Computed values

Crystal  System  Functional  Remark  Substrate workfunction (WF) before SAM deposition [eV]
bare Ir(111) substrate  ordered monolayer of the carboxylic acid C12H22O2 (R-COOH → RCOO* + ½ H2, R = undec-10-enyl), 5.24 × 10¹⁴ molecules/cm², 1 per cell  r²SCAN+rVV10 on rev-vdW-DF2 geometries  not checked against measurements  5.64
bare Ta(110) substrate  ordered monolayer of the phosphonic acid C12H11O3P (R-PO(OH)2 → RPO3H* + ½ H2, R = biphenyl-4-yl), 3.72 × 10¹⁴ molecules/cm², 2 per cell  optB88-vdW on rev-vdW-DF2 geometries  not checked against measurements; noisy by about 0.05 eV  4.99